Computed values

Formula & Space group & System & Theory & Remark & Result & experiment \\
\hline
Al$_{3}$As$_{2}$P & I-4m2, no. 119 & uniaxial strain ∥ [001]: +1.2% & WC & - & calculated smallest direct gap 1.805 eV & - \\
CsMnP & P4/nmm, no. 129 & FM & DFT-LDA & doubtful: it includes the strain energy of another functional's geometry & formation energy -0.5 eV per atom & - \\
AlN$_{2}$W & P3m1, no. 156 & - & DFT (PBEsol) & - & density of states within about 0.2 eV of the Fermi level 0.660 states/eV per atom; mean Fermi velocity 2.477 10⁵ m/s & - \\
HfO$_{9}$Sr$_{3}$Ti$_{2}$ & P4/mmm, no. 123 & -1% (100) biaxial strain & DFT (PBEsol) & - & volume 12 Å³ per atom & - \\
MoO$_{6}$Te & P4/mmm, no. 123 & under 5 GPa pressure & DFT (PBE) & - & volume 13 Å³ per atom & - \\
GaNbO$_{6}$Pb$_{2}$ & P4/mmm, no. 123 & - & DFT (PBE) & doubtful & electron effective mass 0.44 electron masses & - \\
NiSi$_{4}$Ti$_{3}$ & Pmm2, no. 25 & under 16 GPa pressure & PET-MAD-S 1.6 (machine-learned potential) & - & volume 12 Å³ per atom & - \\
NbO$_{10}$Ta$_{2}$V & Pm, no. 6 & uniaxial strain ∥ [100]: +3% & r2SCAN meta-GGA & - & longest distance from V to its first shell of neighbours 2.027 Å; mean transverse strain -0.512 % & - \\
CdZnW2O8 & P2 & -0.8% biaxial strain in the (100) plane & PBEsol+U & - & calculated smallest direct gap 3.013 eV & - \\
C$_{4}$NbZr$_{3}$ & R-3m, no. 166 & - & rSCAN & doubtful: it includes the strain energy of another functional's geometry & formation energy -1.0 eV per atom & - \\
51R-CSi & - & +0.8% (0001) biaxial strain & PET-OMat-S (machine-learned potential) & - & energy relative to the unstrained cell 2.326 meV/atom; mean in-plane stress, positive in tension 4.389 GPa & - \\
NaNbO$_{3}$ & Amm2, no. 38 & - & GW (G0W0@PBE) & - & calculated band gap 3.4 eV & NaNbO3 (Pbcm): band gap 3.4 eV (approximate typical value) \\
pyrite FeS2 & Pa-3 & - & DFT (PBEsol) & - & density 5.234 g/cm³; mean distance to the nearest neighbour 2.198 Å; lattice constant a 5.340 Å; mean distance from the Fe site to its 6 nearest neighbours 2.226 Å & density 4.9 g/cm³ (pyrite, natural mineral), a = 5.408 Å (pyrite) \\
Hf$_{2}$LuZr & Pmm2, no. 25 & - & PBEsol+U & - & density of states within about 0.2 eV of the Fermi level 0.779 states/eV per atom; mean Fermi velocity 2.864 10⁵ m/s & - \\
W3MoS2Se6 & Pm & +3% uniaxial strain along [010] & PBE+D3(BJ) & - & volume 20 Å³ per atom & - \\
AgCuNi$_{4}$Sn$_{2}$ & P4/mmm, no. 123 & +0.75% shear, axes [100] and [001] & DFT-LDA & - & calculated band gap 0.0 eV & - \\